Q: What does ωB97M-V/C-PCM//B3LYP-D4 give for cleavage of Si-O in Si(CH₂CH₂CF₃)(OH)₂-OSiH₃ by the HF/H₃O⁺ pair in water, Si(CH₂CH₂CF₃)(OH)₂-OSiH₃ being a cluster model of either a low-k film or a silane monolayer (reactants plus 3 explicit H2O, preformed etchant complex conc. 1 M, associative mechanism) (remark: this method missed its lab check; the change with temperature is unreliable)?
A: The log10 of the Eyring rate constant per bond (s⁻¹) at 80 °C and 1 M preassociated etchant is -0.7.

Q: What does r2SCAN+rVV10 + harmonic transition-state theory on rescaled r2SCAN geometries and vibrations give for B migration by the interstitial mechanism in TaN in P-62m (at rest B takes a site of N and pushes that atom out, in the fastest direction, along [001], under 1 bar each of B2H6 and H2, as if the solution stayed dilute and no compound formed) (remark: not checked against measurements; one saddle of the network is mostly a move of host atoms, with an assumed prefactor)?
A: The common logarithm of the permeability coefficient in atoms per metre per second at 100 °C is -59.7, the common logarithm of the permeability coefficient in atoms per metre per second at 400 °C is -20.5 and the common logarithm of the permeability coefficient in atoms per metre per second at 800 °C is -2.2.

Q: What does PBEsol ΔSCF on r2SCAN+rVV10 geometries give for an N atom (in C11H24HfN3; bonded to H, 2 C and Hf; donating an H bond to O) of reacted HfCp(NMe2)3 (turned into C11H24HfN3 (with H from the slab, on Hf and O)) on HfO₂(001) (monoclinic, hydroxylated, bridging OH at 7.6 nm⁻²) (surface coverage 0.95 nm⁻²) (remark: not checked against measurements; other products may be lower)?
A: The N 1s CLS referenced to N bonded to 2 C and Hf in free CpHf(NMe2)3, average of 3 like atoms is 1.88 eV.

Task: estimate the DFT-PBEsol result for a single Sn adatom at a type-A step edge (square microfacet) of Re(0001) (remark: the same calculation in r2SCAN+rVV10 missed its lab check on metal adatoms).
Answer: E_ad at the lower side of the step edge (isolated-atom reference, negative = stable) -5.536 eV

Q: What does HISS give for C on N's site with added H near the interface of Al2O3 on GaN(0001) (Al₂O₃/GaN interface 1, gallium-polar (0001) orientation of the GaN, 4.1 Å into the GaN) (remark: one site in one model; not checked against measurements)?
A: The energy gain on capture of a free H atom (positive if bound) without change of the charge state +1 is 3.35 eV, the energy gain on capture of a free H atom (positive if bound) without change of the charge state 0 is 3.44 eV, the binding energy of H in the p-type limit (E_F at the GaN VBM, free-atom reference, positive if bound) is 3.35 eV, the H binding energy E_b (free-atom reference, positive if bound, E_F at GaN midgap) is 2.49 eV and the E_bind(H) (isolated-atom reference, exothermic positive, E_F = E_CBM of GaN) is 0.46 eV.

Q: What does PBEsol on rescaled r2SCAN geometries give for the Ni-P pair (Ni on Cu's site and P on Cu's site) in Cu in Fm-3m (108-site supercell) (remark: not checked against measurements; may not be converged with the k-mesh; only an order of magnitude, with no vibrational entropy)?
A: The log₁₀ K_eq for the pairing reaction X + Y ⇌ XY at 100 °C (dilute limit, concentrations normalized per host atom) is 3.1 and the log₁₀ K_eq for the pairing reaction X + Y ⇌ XY at 400 °C (dilute limit, concentrations normalized per host atom) is 2.3.

Task: estimate the CCSD(T)//ωB97X-D3(BJ) result for the reaction W(CO)₃(N₂)(g) + e⁻ → W(CO)₃⁺(g) + N₂(g) + 2e⁻ (remark: not checked against measurements).
Answer: thermodynamic energy threshold E_thr at 0 K 9.02 eV

Q: What does RPBE//rev-vdW-DF2 give for the reaction Hf(CH3O)(MeCp)2* → Hf(MeCp)2* + CH3O* on Si-terminated HfSi(210) (axes b < c < a) (remark: this method puts whole depositions too far uphill)?
A: The ΔE_rxn (species adsorbed separately) is 0.83 eV.

Q: What does rev-vdW-DF2 give for the band of the Hf-N stretch of N bonded to two C and Hf (mixed with the skeletal bend at N bonded to two C and Hf; the lower in wavenumber of 2 such; one mode per cell) at the reacting site before the step O-Hf(C5H5)(NMe2)2* → O-HfH(C5H5)(NMe2)* + MeN=CH2 (earlier: HfCp(NMe2)3 binds at O-H and loses NMe2 as HNMe2) on α-cristobalite SiO2(101) with 4.9 single silanols per nm² (1.6 nm² cell) (remark: not checked against measurements)?
A: The IR intensity per cell with the field normal to the surface is 0.2 km/mol.

Task: estimate the DFT-HSE06 result for Hf replacing Si near the interface of HfO₂ on Si(001) (8.1 Å into the Si from interface 2, the lower (001) face of Si against HfO2, at a site bonded to 4 Si) (remark: one site in one model; its depth differs with its charge).
Answer: spin-only total magnetic moment of the supercell, charge state +2 0.00 μB, closest-neighbor bond length of the Hf atom, to Si, charge state +2 2.565 angstrom and net atomic charge on the Hf atom from IAO population analysis, charge state +2 0.54 e

Task: estimate the r2SCAN+rVV10 result for the reaction Te-O + H2O → Te-OH + H-O of one molecule with one Te-O bond in TeO₂ glass (prior to gas exposure, at one typical 2.02 Å bond between the Te to be attacked (bound to 4 O) and the leaving O (bound to 2 Te, bond angle 119°)) (remark: a learned potential made the glass).
Answer: Bader charge on the attacked Te atom 2.35 e and q_Bader(leaving O) -1.22 e

Task: estimate the PBEsol on r2SCAN+rVV10 geometries result for a t-ZrO₂ (101) slab in vacuum (P42/nmc, 8 cation layers) (each surface loses 4 O per 45 Å² cell and gains 2 F per O lost, hkl referred to a 3.6 × 3.6 × 5.2 Å cell) (remark: not checked against measurements; it may have no barrier to the lower form; only metastable).
Answer: absolute electrostatic potential energy difference between the vacuum regions on either side of the slab 0.78 eV

Task: estimate the rev-vdW-DF2 result for CH₃CHOH(ad) on an Ir(111) slab preloaded with 3.1 acac ligands per nm² (1.61 nm² cell, acac: acetylacetonate) (remark: the layer rearranges into a higher form than its reference, and a lower one may exist; the layer has a lower arrangement that the search missed; the search may have missed a lower arrangement of the layer).
Answer: net QTAIM charge on the adsorbate -0.10 e, Δφ on adsorption -0.12 eV and highest adsorbate normal-mode frequency (harmonic approximation) 3083 1/cm

Task: estimate the HSE06 on r2SCAN+rVV10 geometries result for orthorhombic (oIII, Pca2_1) ZrO₂ with 3.12% of its oxygen sites left vacant without charge compensation ((001) film, 0% biaxial strain, Zr₃₂O₆₂ supercell, uniform polarization reversal via the tetragonal phase) (remark: not checked against measurements).
Answer: ΔE_sw (switching barrier) 42.7 meV per formula unit

Task: estimate the ωB97M-V/SMD//B3LYP-D4 result for the transition state in the aqueous oxidation of the Ge-Ge bond of GeH(GeH3)2-GeH3 (a cluster model of germanium) by H2O2 (3 further explicit waters, etchant at 1 mol/L, one-step oxidation; at this point: 2 Ge-O bonds form, Ge-Ge breaks and O-O breaks).
Answer: Wiberg bond index of the Ge–Ge bond to the leaving group 0.78, charge of the central Ge in Knizia's intrinsic atomic orbital scheme 0.10 e, IAO atomic charge on the departing Ge atom 0.36 e and Wiberg bond order (WBO) of the forming germanium–oxygen bond 0.20

Q: What does HSE06-D3(BJ)//r2SCAN+rVV10 give for the reaction NH2N(CH3)2(g) → NH2* + N(CH3)2* (dissociative adsorption; NH2 goes to the N atom and N(CH3)2 to the Al atom) at two top atoms that face each other across a trough (bare Al and bare N) on clean AlN(10-10) (1.23 nm² cell) (remark: r2SCAN+rVV10 missed its lab check on barriers)?
A: The ΔE‡ relative to the adsorbed reactants is 2.94 eV, the saddle-point energy relative to the reactant asymptote is 0.12 eV and the reverse activation barrier E_a,r is 1.29 eV.

Q: What does DFT-r2SCAN give for the Mg-Ti pair (Mg_Si–Ti_Si) in β-silicon nitride in P6₃/m (net spin moment: 1 μB for charge +1, 0 μB for charge 0) (remark: the spin is unsure; one charge would lose its carrier to a band; depends on the cell's size; this method missed its lab check)?
A: The (0/+1) level relative to the valence band maximum is -0.11 eV and the (0/+1) level's depth below the conduction band minimum is 5.10 eV.

Q: What does HSE06-D3(BJ)//r2SCAN+rVV10 give for the ligand transfer F* + HI → I* + HF, which hands I to a top Al atom (originally bonded to 4 F and 2 O) on glassy AlOF (lateral cell area of 1.39 nm²) (remark: r2SCAN+rVV10 missed its lab check on barriers; a higher saddle may lie on the way; a lower path may exist; one site of one small amorphous model; the barrier may be largely the molecule's release from another site; the starting site has a lower form)?
A: The reaction barrier with respect to the adsorbed reactant is 1.03 eV, the saddle-point energy relative to the separated reactants is 0.26 eV, the E_a,rev (from the adsorbed products) is 0.03 eV and the overall energy barrier, desorption included (largest energy rise from any state to any later state) is 1.03 eV.

Q: What does PBE0-D3(BJ)/SMD//B3LYP-D4 give for the Si–Si bond-breaking reaction between OH⁻ and SiF₃-Si(GeH₃)₃, a cluster model for SiGe, in water (extra explicit waters: 3, etchant: 1 M, mechanism: associative) (remark: this method missed its lab check)?
A: The ΔG_TS1 vs. isolated reactants (Si–O bond making plus 2 H transfers, T = 25 °C) is 44.0 kJ mol⁻¹, the relative Gibbs energy of intermediate 1 (adduct, 25 °C, separated reactants = 0) is -61.8 kJ mol⁻¹, the relative free energy of TS2 at 25 °C (Si-O bond formation, separated reactants taken as zero) is -18.7 kJ mol⁻¹, the Gibbs energy ΔG of the 2nd intermediate (addition complex) relative to the infinitely separated reactants at 25 °C is -23.8 kJ mol⁻¹, the Gibbs free energy of the Si–Si-cleavage TS3 relative to the free reactants at 25 °C is -4.6 kJ mol⁻¹ and the free-energy change for forming the third intermediate (cleaved bond, new group at the reaction centre) from the separated reactants at 25 °C is -32.3 kJ mol⁻¹.

Q: What does DFT-r2SCAN give for Si at the coincidence interface of Cu(111) with Ta-terminated rock-salt TaN(111) (one solute atom per 0.72 nm², matched at 13:9 surface cells, rotated by 13.9°, TaN strained by -2.3% and -2.3%) (remark: this method missed its lab check; an idealized interface, with no sites tried inside the TaN; the partner has distorted; the conductor would break within itself first)?
A: The Δ(2γ_int) per solute atom in the Rice-Wang model, solute on the TaN fracture surface (negative = embrittling) is 0.05 eV and the areal change in work of separation caused by the solute (negative if embrittling), solute on the TaN fracture surface is 0.01 J/m^2.

Q: What does DFT (LDA) give for BaSnO₃ perovskite (epitaxial (111) film, 0% in-plane biaxial strain, R3̄c symmetry, axes a_pc ≤ b_pc ≤ c_pc) (remark: the same calculation in r2SCAN+rVV10 missed its lab check; its symmetry isn't settled; r2SCAN+rVV10 missed a lab check of how strain shifts anatase's soft mode)?
A: The ratio of the soft-mode dielectric strength to the ionic permittivity along a is 0.37, the relative contribution of the soft mode to the lattice dielectric constant along b is 0.37 and the soft-mode dielectric strength normalised to the sum over all polar phonons (E ∥ c) is 0.37.

Q: What does r2SCAN with half a core hole give for an O atom (neighbours Zn at 2.00 Å (which has 4 O), In at 2.14 Å (6 O), In at 2.18 Å (6 O), In at 2.18 Å (5 O)) in amorphous In-Ga-Zn oxide (In:Ga:Zn = 4:1:1) (defect-free, quenched sample 5, 1 eV broadening, energy scale calibrated to ZnO's measured peak) (remark: not checked against measurements; a learned potential made the glass)?
A: The cross section at the 1st of 3 maxima in the O K-edge NEXAFS spectrum is 0.87 Mb, the cross section at the 2nd of 3 maxima in the O K-edge NEXAFS is 0.81 Mb and the O K-edge XAS peak height (absolute cross section, 3rd of 3 peaks) is 0.94 Mb.

Task: estimate the DFT-HSE06 result for interstitial Ru in GaAl3P4 in P-43m (an ordered alloy) (remark: a lower state may be missing; this method missed its lab check on levels).
Answer: zero-phonon line (ZPL) for hole capture at q = 0 1.30 eV, relaxation energy for hole capture in charge state 0 0.23 eV, mean phonon energy ħω for hole capture at q = 0 38 meV, lower-bound estimate of the Huang–Rhys parameter S for hole trapping in charge state 0 6.1, ΔE_b (classical, nonradiative hole capture, q = 0) 1.24 eV and free-to-bound emission peak (radiative hole capture, initial q = 0) 1.07 eV

Q: What does r2SCAN-D4/SMD//B3LYP-D4 give for the HfF₃-NH₂ + HF reaction in water (Hf–N cleavage, cluster model of an oxidized Hf nitride surface) (3 added explicit waters, c(etchant) = 1 mol/L, via initial addition of the new group to the metal) (remark: this method missed its lab check; the metal has fewer neighbors than in many solids, so may react far more easily than its film; the metal may hold too few waters; ωB97M-V's barriers on metals are below measured ones)?
A: The free energy of activation ΔG_act (25 °C, max. rise from reactants or any prior minimum) is 46.0 kJ mol⁻¹ and the common logarithm of the transition-state theory (TST) rate per bond per second in 1 molar etchant at 25 °C is 4.7.

Q: What does DFT-r2SCAN give for an O atom (bonded to 1 Ga and 2 Zn; 3.12 Å from the defect) at an O vacancy with one H 2.9 Å away (charge -1; as H on metal; the missing O was bonded to 1 Ga and 3 Zn; the metals nearest to the vacant site are Zn at 1.7 Å, Ga at 1.7 Å, Zn at 1.7 Å, Zn at 2.6 Å and Zn at 2.9 Å) in amorphous multicomponent oxide with In, Ga and Zn cations in a mole ratio of 1:3:6 (remark: such values missed their lab check; a learned potential made the glass; metals trap two of the electrons, and in HSE06 such forms are almost never as stable as charge +1)?
A: The ¹⁷O QCC (C_Q) is 4.56 MHz and the asymmetry parameter of the nuclear quadrupole interaction is 0.59.

Task: estimate the ωB97M-V/SMD//B3LYP-D4 with 12 explicit outer waters result for the aqueous equilibrium [Hf(C2H3O2)2(OH)2(H2O)2] ⇌ [Hf(C2H3O2)2(OH)3(H2O)]⁻ + H⁺ (ligand, in any protonation state: acetate) (remark: this method missed its lab check; the method's mean absolute error on like measurements is 1.6 log units).
Answer: pK_a at 25 °C 5.5 and standard-state reaction Gibbs free energy (25 °C) 31.3 kJ mol⁻¹

Task: estimate the RPBE result for ruthenium in P6₃/mmc (sheared along [0001] on (112̄0), cell otherwise free to relax).
Answer: true (Cauchy) shear stress when sheared by 1.4% 2.50 GPa, true (Cauchy) shear stress when sheared by 3.5% 6.17 GPa, true (Cauchy) shear stress when sheared by 7% 11.8 GPa and true (Cauchy) shear stress when sheared by 10.5% 16.0 GPa

Task: estimate the r2SCAN+rVV10//rev-vdW-DF2 result for CC(O)CHC(CF2)O adsorbed on Al/Cu-terminated η2-CuAl(001) (axes b < c < a) (remark: the same calculation in rev-vdW-DF2 missed its lab check).
Answer: formation energy relative to CH₄(g), H₂O(g), HF(g) and H₂(g) 7.53 eV

Task: estimate the r2SCAN+rVV10 result for the etch step (*Ge)2(*GeH)Ge(SH) + H2O(g) → (*Ge)2(*GeH)Ge(OH) + H2S(g) (H2O replacing SH) on Ge(100)-(2×1) slab, one SH plus one H per dimer, every SH on the same row side (site atom Ge initially bonded to S (2.26 Å) and three Ge (2.45, 2.46, 2.50 Å), 1.28 nm² supercell) (remark: this method missed its lab check on barriers).
Answer: reaction barrier with respect to the adsorbed reactant 1.21 eV, saddle-point energy relative to the separated reactants 0.76 eV and E_a,rev (from the adsorbed products) 0.58 eV

Q: What does LAK on r2SCAN geometries give for an O vacancy holding one H (charge 0; as H on metal; the missing O was bonded to 1 In and 3 Ga; nearest metals Ga at 1.4 Å, Ga at 2.2 Å, In at 2.3 Å, Ga at 2.7 Å and Ga at 3.3 Å) in amorphous In-Ga mixed oxide with a molar In-to-Ga ratio of 1:2 (remark: not checked against measurements; a learned potential made the glass; it may ionize in a larger cell; this form is never the stable one in HSE06)?
A: The rms EPR linewidth ΔB_rms (whole pattern, In, Ga and H hyperfine structure) is 579.3 mT, the standard deviation of the full EPR spectrum due to In, Ga and H hyperfine splittings excluding the largest-contributing nucleus is 38.4 mT and the normalized participation ratio of the spin density (~180-atom cell) is 0.034.

Task: estimate the HISS result for Ca on Ga's site next to a vacancy of Ga in β-Ga2O3 in C2/m (on the Ga site with 4 O neighbours at a mean 1.84 Å and the Ga site with 6 O neighbours at a mean 2.00 Å, net spin 2 μB at charge +2 and 1 μB at charge +1, in a metastable form at charge +2 and +1) (remark: one charge is never the lowest (negative U); the same atoms are lower as another defect; may be a broken-symmetry spin state; the host also self-traps holes; such values missed their lab check).
Answer: vertical optical ionization energy, hole to the valence band, initial charge state +2 2.06 eV

Q: What does HSE06-D3//r2SCAN+rVV10 give for CH4 adsorbed on bare Si(111), with adatoms and rest atoms (2×2) (coverage 0.65 per nm², intact) (remark: the same calculation in r2SCAN+rVV10 missed its lab check)?
A: The adsorption energy, negative when adsorption is favourable is -0.23 eV.